{"formula": "interfacial Ru in the Ir(111)/SiO2(0001) coincidence interface (crystalline SiO2, α-quartz structure, O-terminated)", "case": "substituting on the most compressed Ir site, one solute atom per 0.83 nm², matched at 13:4 surface cells, rotated by 13.9°, SiO2 strained by -0.4% and -0.4%", "xc": "r2SCAN", "remark": "not checked against measurements; an idealized interface, with no sites tried inside the SiO2; the partner has distorted", "dopant or impurity segregation energy, bulk Ir substitutional site as zero (negative if trapped) [eV]": 0.02}
{"formula": "silicon solute at the Σ11[1-10](113) symmetrical tilt grain boundary in face-centered cubic iridium", "case": "substituting for Ir 2.3 Å from the boundary plane, one solute atom per 0.86 nm²", "xc": "r2SCAN", "remark": "this method missed its lab check", "dopant or impurity segregation energy, bulk Ir substitutional site as zero (negative if trapped) [eV]": 0.03}
{"formula": "silicon at the coincidence-lattice interface of iridium (111) with the (0001) face of β-phase Si3N4", "case": "one solute atom per 1.60 nm², matched at 25:3 surface cells, rotated by 30°, Si3N4 strained by 3.2% and 3.2%", "xc": "RPBE", "remark": "not checked against measurements; an idealized interface, with no sites tried inside the Si3N4", "segregation energy at the most stable site, relative to a substitutional site in bulk Ir (negative = favorable segregation) [eV]": -1.07}
{"formula": "O at the coherent Ir(111)/Ru(0001) interface", "case": "one solute atom per 0.77 nm², matched at 1:1 surface cells, rotated by 0°, Ru strained by 0.5% and 0.5%", "xc": "r2SCAN", "remark": "not checked against measurements; an idealized interface, with no sites tried inside the Ru", "segregation energy at the most stable site, relative to a substitutional site in bulk Ir (negative = favorable segregation) [eV]": -0.71}
{"formula": "S segregant at the N-terminated Ir(111)/TiN(111) coincidence interface", "case": "substituting on the most open Ir site, one solute atom per 1.02 nm², matched at 16:13 surface cells, rotated by 13.9°, TiN strained by 0.8% and 0.8%", "xc": "r2SCAN", "remark": "not checked against measurements; an idealized interface, with no sites tried inside the TiN; the solute relaxes over 1 Å off that site", "dopant or impurity segregation energy, bulk Ir substitutional site as zero (negative if trapped) [eV]": -2.56}
{"formula": "Al at the Ir(111)/bcc Ta(110) coincidence interface", "case": "one solute atom per 0.77 nm², matched at 6:5 surface cells, rotated by 19.5°, Ta strained by 0.8% and -1.3%", "xc": "PBEsol", "remark": "not checked against measurements; an idealized interface, with no sites tried inside the Ta", "segregation energy at the most stable site, relative to a substitutional site in bulk Ir (negative = favorable segregation) [eV]": -0.06}
{"formula": "Si at the Ir(111)/TaN(0001) coincidence interface with Ta-terminated WC-type TaN", "case": "substituting on the most open Ir site, one solute atom per 1.02 nm², matched at 16:13 surface cells, rotated by 13.9°, TaN strained by 2.7% and 2.7%", "xc": "r2SCAN", "remark": "not checked against measurements; an idealized interface, with no sites tried inside the TaN", "dopant or impurity segregation energy, bulk Ir substitutional site as zero (negative if trapped) [eV]": -0.12}
{"formula": "Si at the coincidence interface of Ir(111) with two sheets of graphene", "case": "substituting on the most compressed Ir site, one solute atom per 0.83 nm², matched at 13:16 surface cells, rotated by 13.9°, graphene strained by -0.5% and -0.5%", "xc": "r2SCAN+rVV10", "remark": "not checked against measurements; an idealized interface, with no sites tried inside the graphene", "dopant or impurity segregation energy, bulk Ir substitutional site as zero (negative if trapped) [eV]": -0.35}
{"formula": "Co at the Ir(111)/3C-SiC(111) coincidence interface with Si-terminated SiC", "case": "substituting on the most compressed Ir site, one solute atom per 0.77 nm², matched at 4:3 surface cells, rotated by 30°, SiC strained by 1.9% and 1.9%", "xc": "r2SCAN", "remark": "not checked against measurements; an idealized interface, with no sites tried inside the SiC", "dopant or impurity segregation energy, bulk Ir substitutional site as zero (negative if trapped) [eV]": -0.01}